Computed values

PBEsol ΔSCF on r2SCAN+rVV10 geometries predicts that a surface W atom (bonded to 10 W, and to F and C of the adsorbate; 0.1 Å above the adsorbate-free surface's top heavy atom) beside reacted CF2 (split into CF (on W) and F (on W)) on bare W(110) surface (surface coverage 0.88 nm⁻²) (remark: its lab check passed, but had no case like this; other products may be lower) has a core-level W 4f7/2 binding energy (from the Fermi level, calibrated to one measured line) of 31.51 eV and a core-level W 4f7/2 binding-energy shift (relative to the substrate's own line) of 0.12 eV.